1. a single Ni adatom on Mo(110): r2SCAN+rVV10 distance to the nearest Mo atom (at its lowest site) 2.38 Å, height above the clean surface's outermost atom (at its lowest site) 1.74 Å, Bader charge (at its lowest site) -0.40 e, magnitude of its Hirshfeld spin moment (at its lowest site) 0.00 μB